Computed values

SnS2O8 (Pa-3, no. 205), carriers: electrons / HSE06 / smallest vertical energy difference, up to 5 eV, between the electron band and the next band near the conduction band edge in HSE06 2.58 eV
RuTm(310) slab (Pm-3m, no. 221) / r2SCAN / surface energy σ 2.0 J m-2
AuPd2Ti3BN2 (P3m1, no. 156) / r2SCAN / magnetic moment per atom 0.0 μ_B/atom
InZr2C MAX phase(20-21) slab / r2SCAN / surface energy σ 1.8 J m-2
AlMn9 (P21, no. 4) / r2SCAN / E_form -0.1 eV per atom
MoCaS4 (C2/m, no. 12) / vdW-DF3-opt2 / E_form -1.0 eV per atom
IrLa31O48 (R-3, no. 148) / HSE06 / calculated band gap in the presence of spin-orbit coupling 2.56 eV / density ρ 6.08 g/cm³ / energy relative to competing phases 33 meV per atom
V11Hf9Si10 (P4, no. 75) / r2SCAN / bulk modulus B 173 GPa
Ta9Zr4C11 (P-3m1, no. 164) / r2SCAN / calculated band gap 0.0 eV
Be3TeSe2 (Cc, no. 9) / r²SCAN+rVV10 / density ρ 4.61 g/cm³ / energy relative to competing phases 28 meV per atom / cohesive energy E_c 4.02 eV per atom
Mn3Fe2GeSi2 (Cmcm) / r2SCAN / E_form -0.3 eV per atom
Nb2MoO14S2 (R-3, no. 148) / G₀W₀@r²SCAN / calculated electronic energy gap E_g in the G0W0 approximation 3.26 eV
Ni25ZrY4 (Cmmm, no. 65) / r2SCAN / highest magnetic moment on any atom 0.52 μ_B / magnetic polarization J 0.27 T / magnitude of the spin polarization at the Fermi level 48 % / E(lowest non-FM order) − E(FM) 8 meV per magnetic atom
chalcopyrite AlAgS2 / r²SCAN+rVV10 / magnetic moment per atom 0.0 μ_B/atom
HfOS (P4/nmm, no. 129) / HSE06 / calculated direct band gap 1.96 eV
Y2C3 (I-43d), (110) surface / r2SCAN (remark: on the first side of (110), next to Y) / activation barrier E_a for H2(ads) dissociation calculated with the r2SCAN functional 0.04 eV / energy of dissociatively adsorbed H2 with adjacent fragments, using the r²SCAN functional -0.69 eV / DFT-r2SCAN transition-state energy for bond cleavage in H2 -0.15 eV